DFT results

With PBE+D3(BJ), we obtain for Mo2SSe2Te [P3m1] (+0.75% biaxial strain in the (0001) plane) a volume of 20 Å³/atom.